Computed values

crystal & case & theory & remark & reacting Mo-Cl distance at the transition state [Å] & reacting Cl-Ti distance at the transition state [Å] \\
\hline
bare TiN(100) slab & reaction MoCl5 → MoCl4* + Cl* at a full inhibitor layer of 1,2,4-triazole (bound by triazole → C2H2N3* + ½ H2; 5.6 per nm²), in-plane cell area 1.78 nm² & r2SCAN+rVV10 & its electronic state is in doubt & 4.40 & 4.24 \\